First-principles data

Task: estimate the r2SCAN result for Be3Fe (P63/mmc).
Answer: net magnetization 0.45 Bohr magnetons per atom

Task: estimate the r2SCAN result for BiPt3Se5 (P31m).
Answer: net magnetization 0.00 Bohr magnetons per atom

Q: What does r2SCAN give for Tl2SeO3 (Cm)?
A: The net magnetization is 0.00 Bohr magnetons per atom.

Task: estimate the r2SCAN+rVV10 result for B4NbS2Ta2 (P3m1).
Answer: net magnetization 0.00 Bohr magnetons per atom

Q: What does HSE06 give for chalcopyrite MgP2Si (I-42d)?
A: The net magnetization is 0.00 Bohr magnetons per atom.

Q: What does r2SCAN give for V2MoB6 (P6/mmm)?
A: The net magnetization is 0.00 Bohr magnetons per atom.

Q: What does r2SCAN+rVV10 give for Cl6Li2Ti (R-3)?
A: The net magnetization is 0.00 Bohr magnetons per atom.

Q: What does r2SCANh give for Ag2InGaS4 (I-4)?
A: The net magnetization is 0.00 Bohr magnetons per atom.

Q: What does r2SCAN+rVV10 give for CaGa2Te4 (P4/nbm)?
A: The net magnetization is 0.00 Bohr magnetons per atom.

Q: What does r2SCAN+rVV10 give for Br4NbOTl (P4)?
A: The net magnetization is 0.00 Bohr magnetons per atom.

Q: What does r2SCAN give for CoSnY (F-43m) (remark: the magnetic order is undecided)?
A: The net magnetization is 0.61 Bohr magnetons per atom.

Q: What does HSE06 give for Cl7Cs3Hg2 (Amm2)?
A: The net magnetization is 0.00 Bohr magnetons per atom.